Within LAK on r²SCAN geometries, an O atom (bonded to 2 In and 1 Ga; to 3 In and 1 Ga without the defect; 3.72 Å from the defect) at an O vacancy (charge +2; the missing O was bonded to 3 In and 1 Zn; nearest metals Zn at 2.1 Å, In at 2.2 Å, In at 2.8 Å, In at 2.9 Å and Ga at 3.1 Å) in amorphous In-Ga-Zn oxide (In:Ga:Zn = 2:1:1) (remark: such values missed their lab check; a learned potential made the glass; includes a lasting rearrangement of the glass) is found to have a ¹⁷O QCC (C_Q) of 3.76 MHz.

Within DFT (r2SCAN), an O atom (bonded to 2 Ga and 1 Zn; 3.63 Å from the defect) at an O vacancy holding two H (charge +2; as one H on metal and a hydroxyl; the missing O was bonded to 2 In and 2 Zn; nearest metals Zn at 1.7 Å, Zn at 1.9 Å, In at 2.9 Å, In at 3.4 Å and Ga at 3.5 Å) in amorphous InGaZnO4 (cooled at 270 K/ps) (remark: such values missed their lab check; a learned potential made the glass; includes a lasting rearrangement of the glass) is found to have a ¹⁷O QCC (C_Q) of 5.72 MHz and a quadrupolar asymmetry parameter η_Q of 0.65.

An O atom (bonded to 1 In and 2 Ga at 1.83 to 2.18 Å) in amorphous indium gallium zinc oxide with an atomic ratio of In:Ga:Zn = 1:1:4 (non-defective cell, melt-quench realization 4) was studied in r²SCAN with semicore states (remark: such values missed their lab check; a learned potential made the glass), where its ¹⁷O QCC (C_Q) equals 4.88 MHz.

An O atom (bonded to 1 In, 1 Ga and 2 Zn at 1.88 to 2.29 Å) in amorphous indium gallium zinc oxide with an atomic ratio of In:Ga:Zn = 5:1:6 (non-defective cell, melt-quench realization 3) was studied in r²SCAN with semicore states (remark: such values missed their lab check; a learned potential made the glass), where its ¹⁷O QCC (C_Q) equals -2.04 MHz.